Simulation summary

When wurtzite Al0.67Sc0.33N with Ga on 16.7% of the cation sites ((0001) film at +2% biaxial strain, one quasi-random Al24Sc16Ga8N48 cell, uniform polarization reversal through the layered hexagonal structure) is calculated with GGA-PBEsol (remark: not checked against measurements), the energy barrier for polarization reversal is 121.4 meV per formula unit and the ΔE between final and initial polarization states, E_final − E_initial, with dopants kept on their original sites is 2.7 meV per formula unit.

When an O atom (bonded to 2 In and 1 Zn; 3.73 Å from the defect) at interstitial H (charge -1; as a hydroxyl; nearest metals In at 2.5 Å, In at 2.6 Å, Zn at 2.6 Å, Zn at 2.7 Å and In at 2.9 Å) in amorphous In-Ga-Zn oxide (In:Ga:Zn = 5:1:6) is calculated with r²SCAN (remark: not checked against measurements; a learned potential made the glass; it may ionize in a larger cell; metals trap two of the electrons, and in HSE06 such forms are almost never as stable as charge +1; includes a lasting rearrangement of the glass; without the cell's charged background, about 0.2 eV higher per unit of positive charge; with the core hole its sign may differ), the O 1s BE shift (initial state only) vs. mean O BE of the defect-free film is -0.28 eV and the O 1s BE shift (initial state only, same atom, defective minus pristine) is -0.09 eV.

When Cu at the (20-21)[1-210] symmetric tilt grain boundary in hcp Ru (substituting for Ru, 4.18 solute atoms per nm²) is calculated with r²SCAN, the nearest-neighbor Cu-Ru distance (shortest) is 2.66 Å, the d_min(Cu-Cu) is 2.70 Å, the Bader-analysis charge state of the copper solute (negative = electrons gained) is 0.08 e and the grain boundary expansion relative to the clean boundary, measured along the boundary normal is -0.01 Å.

We ran LAK on r²SCAN geometries on an In atom (bonded to 5 O; 2.79 Å from the defect) at interstitial H (charge -1; as a hydroxyl; nearest metals Zn at 2.5 Å, Zn at 2.6 Å, In at 2.6 Å, In at 2.8 Å and Ga at 2.8 Å) in amorphous multicomponent oxide with In, Ga and Zn cations in a mole ratio of 2:1:1 (remark: such values missed their lab check, which had only other elements; a learned potential made the glass; metals trap two of the electrons, and in HSE06 such forms are almost never as stable as charge +1; includes a lasting rearrangement of the glass) and found that its ¹¹⁵In nuclear quadrupole coupling constant (C_Q) is 250 MHz.

When a single Sb adatom on the Mo(110) surface is calculated with r²SCAN+rVV10, the shortest adatom–Mo bond length at the global-minimum site is 2.71 Å, the adsorption height at the most stable site, measured from the clean surface's topmost atom is 2.14 Å, the Bader charge q in the most favorable site is -0.42 e and the absolute value of the Hirshfeld-projected spin moment on the adatom, most stable site is 0.00 Bohr magnetons.

We ran ωB97M-V//ωB97X-D3(BJ) on the gas-phase dissociation AcOtBu⁻ (in loosely held pieces) → (CH3)3COC(O)CH2 + H⁻ (parent molecule: tert-butyl acetate) (remark: not checked against measurements; the ion is at best metastable) and found that its D(0 K) is 3.21 eV.

When face-centered cubic Pb is calculated with r²SCAN (remark: not checked against measurements; the lattice has imaginary phonons at 295 K in one or more functionals), the square of the Drude plasma energy, (ħω_p)² is 89.2 eV².

When the gas-phase reaction InEt3 → InHEt2 + C2H4 is calculated with transition-state theory on r²SCAN-D4//PBE0-D3(BJ) (remark: not checked against measurements), the log10 of the high-pressure-limit rate constant in s⁻¹ at 200 °C is -1.7, the log10 of the high-pressure-limit rate constant in s⁻¹ at 300 °C is 0.8 and the log10 of the high-pressure-limit rate constant in s⁻¹ at 400 °C is 2.6.

We ran r²SCAN+rVV10//rev-vdW-DF2 on the reaction RhCp(CO)2* → Rh(cyclo[CCHCHCHCH])(CO)2* + H* on Al/Rh-terminated RhAl(110) (remark: the same calculation in rev-vdW-DF2 missed its lab check) and found that its activation energy from the adsorbed reactant is 0.72 eV and its TS energy vs. gas-phase reactant is -2.26 eV.

When one Y atom on free-standing monolayer 1T-HfSe2 with one Se vacancy in the upper face is calculated with HSE06+rVV10 on r²SCAN+rVV10 geometries (remark: not checked against measurements; may not be converged; assumes that the spin changes freely), the activation energy for passing through the sheet from above, starting from the landing site is 2.31 eV and the Eb(bottom→top) through the sheet, referenced to the landing site is 1.95 eV.

We ran harmonic transition-state theory on r²SCAN+rVV10//rev-vdW-DF2 on the reaction CNH* → NH* + C* on Si-terminated TiSi(210) (axes b < c < a) (remark: the same calculation in rev-vdW-DF2 missed its lab check on barriers) and found that its log10(k1/s⁻¹), forward step, T = 200 °C is 0.5, its log10(k1/s⁻¹), forward step, T = 300 °C is 2.7 and its log10(k1/s⁻¹), forward step, T = 400 °C is 4.3.

We ran rev-vdW-DF2 on the reaction CHCHCCHO* → CHCHCCH* + O* on Cu(111) and found that its stretched C-O bond length in the TS geometry (bond breaking) is 2.11 Å, its transition-state imaginary-mode wavenumber with immobile slab atoms, sign dropped is 241 cm⁻¹, its q_ads(TS), net Bader charge is -1.42 e and its E_ZPE(TS) − E_ZPE(IS) is -0.09 eV.